Computed values

bare Ir(111), surface Ir atom (bonded to H and 9 Ir; level with the adsorbate-free surface's top heavy atom; one of 2 alike) beside reacted SiH4 (split into SiH (on Ir) and 3 × H (on Ir)), coverage 0.98 per nm² by r2SCAN+rVV10 (remark: other products may be lower) -> internuclear distance of the iridium-hydrogen bond 1.94 Å, smallest bond length d(Ir–Ir) 2.64 Å, d_max(Ir–Ir) 2.76 Å